Simulation summary

DFT-r2SCAN run on Cu3OF5 (space group P-1) finished: theoretical band gap = 0.07 eV
DFT-HSE06 run on Na3WF8 (space group C2/c, #15) finished: theoretical band gap = 3.40 eV
DFT-r2SCAN run on Ni9GaB8 (space group Cmcm, #63) finished: theoretical band gap = 0.00 eV
r²SCAN+rVV10 run on ordered Hg0.25Cd0.75Br2 (space group R-3m, #166) finished: theoretical band gap = 2.22 eV